Crystal & Case & Theory & Remark & Al 2p3/2 binding energy shift relative to the substrate peak [eV] \\
\hline
amorphous Al₂O₃ with a surface OH density of 7.2 nm⁻² & surface Al atom (bonded to 5 O, and to O of the adsorbate; 1.9 Å below the adsorbate-free surface's top heavy atom) beside intact adsorbed MeSO3H, θ = 0.90 nm⁻² & HSE06 ΔSCF on r2SCAN+rVV10 geometries & its lab check passed, but had no case like this; one small patch, and a learned potential made the glass; the surface is metastable, as it has a lower form; at best metastable, as a reacted form is lower & 0.93 \\
clean RuAl(110) surface & surface Al atom (bonded to 6 Ru and 2 Al, and to O of the adsorbate; 0.1 Å above the adsorbate-free surface's top heavy atom) beside intact adsorbed hexafluoroacetylacetone (enol), θ = 1.00 nm⁻² & RPBE ΔSCF on r2SCAN+rVV10 geometries & its lab check passed, but had no case like this & 0.72 \\